Simulation summary

- YRh2Zn2 [P4/mbm], (100) surface, 7.2 Å film: rev-vdW-DF2 workfunction 4.4 eV
- rhombohedral Pd3Ni3In14 [R3m], Tl incorporated on the In sublattice (Tl(In)) (next to 4 In and 3 Ni), 1/28 substitution: PBEsol mean density of states in a window of roughly ±0.4 eV centred on E_F 0.265 states/eV per atom
- Ga5AlN3As3 [P31m], (10-10) surface, 5.3 Å film: vdW-DF-cx conduction band minimum below the vacuum level 4.3 eV
- orthorhombic CrSeI [Pmmn], ultrathin sheet, number of layers: 1: HSEsol magnetization M 1.0 μB/atom
- D03 Mn3Si, Sn incorporated on the Mn sublattice (Sn(Mn)) (next to 8 Mn), 1/24 substitution: r2SCAN (remark: doubtful) mean density of states in a window of roughly ±0.4 eV centred on E_F 0.577 states/eV per atom, spin polarization near E_F 97.49 %, net spin magnetisation per cell 5 μ_B, highest spin moment of any atom 3.247 μ_B
- orthorhombic Y6PtZn5 [Cmmm]: r2SCAN+SOC mean density of states in a window of roughly ±0.4 eV centred on E_F 0.624 states/eV per atom
- ThCoSb [F-43m], Pt substituting for Co, 1 in 8: r2SCAN lattice constant a 6.539 angstrom, average nearest-neighbor distance at the 8-coordinate dopant site 2.909 angstrom, per-atom volume change ΔV/V_0 1.809 %
- orthorhombic Ta6WCo5 [Immm]: MACE-MPA-0 (machine-learned potential) (remark: not the ground state) formation energy per atom -0.1 eV per atom
- cubic MoAl [Fd-3m], (110) facet, 8.7-Å-thick slab: r2SCAN average nearest-neighbor distance 2.605 angstrom, slab thickness between the outermost nuclei 6.746 angstrom, min. internuclear distance 2.578 angstrom
- triclinic MgAuF5 [P-1]: DSH (remark: doubtful) calculated max. energy gap near E_F 8.086 eV
- hexagonal Mg3BN3 [P63/mmc], In incorporated on the B sublattice (In(B)), 1/8 substitution: HSE06 calculated max. energy gap near E_F 2.371 eV, calculated HOMO-LUMO energy gap ΔE_HL 2.371 eV
- MAX-phase Ti2GaC: optB88-vdW mean density of states in a window of roughly ±0.4 eV centred on E_F 0.408 states/eV per atom
- monoclinic Mg4Zn4TeSSe6 [Cm]: PBE0-1/3 calculated bandgap 3.6 eV
- monoclinic HfGe3O8 [C2/m], neutral H interstitial defect (H(i)), 36-atom cell, μ_i = μ_i(pure element): MACE-MPA-0 (machine-learned potential) energy of formation -0.4 eV
- rhombohedral Rh3Al4 [R-3m], (10-11) facet, 10.7-Å-thick slab: HISS calculated bandgap 0.0 eV
- monoclinic MgPbSSe [P2/m]: r2SCAN lattice constant a 6.957 angstrom, b-axis length 4.018 angstrom, unit-cell parameter c 7.122 angstrom